Computed values

(11-20) hexagonal manganese boride MnB2 surface [P6/mmm], 6.0 Å thick film
functional: GGA-PBE
remark: not the ground state
mean distance to the nearest neighbour: 1.867 Å
distance between the film's outermost nuclei: 4.544 Å
shortest distance between two atoms: 1.650 Å

(100) orthorhombic indium gallium nitride InGa2N3 surface [Cmc2_1], 15.0 Å thick film
functional: GGA-PBE
mean distance to the nearest neighbour: 1.972 Å
distance between the film's outermost nuclei: 13.61 Å
shortest distance between two atoms: 1.851 Å

Cu2PBr [R3m], (11-20) surface, 5.5 Å film
functional: GGA-PBE
remark: doubtful: the cells may differ in a second way, such as a distortion that only some of them made, so their differences needn't come from the stated change
mean distance to the nearest neighbour: 2.263 Å
distance between the film's outermost nuclei: 4.496 Å
shortest distance between two atoms: 2.122 Å

trigonal MoSTe [P-3m1], 2D slab, 5 ML
functional: PBE+D3(BJ)
mean distance to the nearest neighbour: 2.514 Å
height between the outermost atoms: 29.28 Å
mean spacing of the layers: 6.472 Å

(11-20) rhombohedral Hf4CN3 surface [R-3m], 8.0 Å thick film
functional: GGA-PBEsol
mean distance to the nearest neighbour: 2.164 Å
distance between the film's outermost nuclei: 6.446 Å
shortest distance between two atoms: 2.101 Å

(100) tetragonal iron nickel boride FeNiB2 surface [I-4m2], 4.4 Å thick film
functional: GGA-PBE
mean distance to the nearest neighbour: 1.920 Å
distance between the film's outermost nuclei: 3.017 Å
shortest distance between two atoms: 1.721 Å

Cs2NaInCl6 [Fm-3m], (110) surface, 14.8 Å film
functional: r²SCAN
mean distance to the nearest neighbour: 2.757 Å
distance between the film's outermost nuclei: 14.61 Å
shortest distance between two atoms: 2.434 Å

(110) tetragonal ordered RbCl0.5I0.5 surface [P4/mmm], 14.6 Å thick film
functional: r²SCAN
mean distance to the nearest neighbour: 3.483 Å
distance between the film's outermost nuclei: 12.54 Å
shortest distance between two atoms: 3.285 Å

(001) K2NiF4-type ZrBa2O4 surface, 20.2 Å thick film
functional: GGA-PBEsol
mean distance to the nearest neighbour: 2.261 Å
distance between the film's outermost nuclei: 17.56 Å
shortest distance between two atoms: 2.058 Å

Sn2CGe [R3m], (11-20) surface, 7.7 Å film
functional: LDA
mean distance to the nearest neighbour: 2.252 Å
distance between the film's outermost nuclei: 7.244 Å
shortest distance between two atoms: 2.090 Å

(10-10) rhombohedral tantalum niobium nitride TaNb2N3 surface [R32], 8.8 Å thick film
functional: GGA-PBEsol
mean distance to the nearest neighbour: 2.139 Å
distance between the film's outermost nuclei: 7.165 Å
shortest distance between two atoms: 2.034 Å

orthorhombic TiOBr [Pmmn], 2D slab, layer count 1
functional: PBE+D3(BJ)
mean distance to the nearest neighbour: 2.179 Å
height between the outermost atoms: 5.263 Å
lattice constant a: 3.336 Å
lattice constant b: 3.973 Å

(11-20) rhombohedral ordered MgS0.5Se0.5 surface [R3m], 6.2 Å thick film
functional: GGA-PBE
mean distance to the nearest neighbour: 2.436 Å
distance between the film's outermost nuclei: 4.505 Å
shortest distance between two atoms: 2.373 Å

(11-20) NiAs-type VP surface, 11.0 Å thick film
functional: GGA-PBE
mean distance to the nearest neighbour: 2.344 Å
distance between the film's outermost nuclei: 9.617 Å
shortest distance between two atoms: 2.260 Å

GaAl2SbAs2 [I-4m2], (100) surface, 6.3 Å film
functional: r²SCAN
mean distance to the nearest neighbour: 2.491 Å
distance between the film's outermost nuclei: 4.870 Å
shortest distance between two atoms: 2.449 Å

MgBe3O4 [P3m1], (11-20) surface, 7.2 Å film
functional: GGA-PBE
mean distance to the nearest neighbour: 1.641 Å
distance between the film's outermost nuclei: 6.445 Å
shortest distance between two atoms: 1.524 Å